First-principles data

r²SCAN gives chromium monosilicide (space group #221) a mean density of states in a window of roughly ±0.2 eV centred on EF of 0.630 states/eV per atom, a mean Fermi velocity ⟨vF⟩ of 3.557 10⁵ m/s, a spin polarisation of the electronic states near the Fermi level of -76.84 % and a largest atomic spin magnetic moment of 1.901 Bohr magnetons.

DFT-LDA gives FGeKO3Sr (space group #187) a me* of 0.52 m0.

HSE predicts that Ag4SiCS6 (space group Pm) has a calculated minimum direct band gap of 1.229 eV and a median optical transition energy of 5.802 eV.

MACE-MPA-0 (machine-learned potential) predicts that hexagonal LiO (space group P63/mmc) (-0.75% uniaxial strain along [1-100]) has a strain energy Es of 0.213 meV atom⁻¹ and a uniaxial stress σ (positive in tension) of -1.051 GPa.

vdW-DF2 gives Ag2BrCl5V (space group #107) a mean density of states in a window of roughly ±0.2 eV centred on EF of 0.564 states/eV per atom, a spin polarisation of the electronic states near the Fermi level of 83.15 % and a largest atomic spin magnetic moment of 1.378 Bohr magnetons.

PBEsol0 gives Rb4F3Br (space group Pmmm) (on the lattice of Cs4F3Br) a calculated minimum direct band gap of 5.991 eV.

r²SCAN gives AuCu2GaSe4 (space group #121) ((100) in-plane biaxial strain of +1%) a cell volume per atom of 22 Å^3/atom.

r²SCAN predicts that M-type LuTaO4 (space group C2/c) (-1% biaxial strain in the (001) plane) has a calculated minimum direct band gap of 4.598 eV.